First-principles data

| formula | symmetry | method | result |
|---|---|---|---|
| Ca2Pd4Ge3Sb | P-4m2 | r2SCAN | quadrupole coupling size (Sb) 223 MHz; highest NQR line (Sb) 66.8 MHz |
| orthorhombic Eu₂ThH₈ | Immm, #71 | r2SCAN | quadrupole coupling size (Th) 519 MHz; highest NQR line (Th) 153 MHz |
| monoclinic BaAuScTe₃ | C2/m, #12 | r2SCAN+rVV10 | quadrupole coupling size (Sc) 9.33 MHz; highest NQR line (Sc) 1.99 MHz |
| tetragonal CaCuSF | P4/nmm, #129 | r2SCAN | quadrupole coupling size (Cu) 1.11 MHz; highest NQR line (Cu) 0.555 MHz; field gradient Vzz (S) 0.59 ×10²¹ V/m²; field gradient's asymmetry (S) 0.00; quadrupole coupling size (S) 0.996 MHz; highest NQR line (S) 0.498 MHz |
| orthorhombic SrLaZn₄ | Imm2, #44 | r2SCAN | quadrupole coupling size (La) 30.6 MHz; highest NQR line (La) 5.95 MHz |
| orthorhombic BaMg₂As₂ | Fddd, #70 | r2SCAN+rVV10 | quadrupole coupling size (Mg) 2.68 MHz; highest NQR line (Mg) 0.750 MHz; field gradient Vzz (As) -2.36 ×10²¹ V/m²; field gradient's asymmetry (As) 0.50; quadrupole coupling size (As) 17.8 MHz; highest NQR line (As) 9.24 MHz |
| monoclinic Sr₂GaAsN | P2₁/m, #11 | r2SCAN | quadrupole coupling size (As) 68.8 MHz; highest NQR line (As) 35.7 MHz; field gradient Vzz (N) 2.99 ×10²¹ V/m²; field gradient's asymmetry (N) 0.59; quadrupole coupling size (N) 1.48 MHz; highest NQR line (N) 1.33 MHz |
| trigonal CaBiTeO₆ | P-31c, #163 | r2SCAN | quadrupole coupling size (O) 6.30 MHz; highest NQR line (O) 1.68 MHz |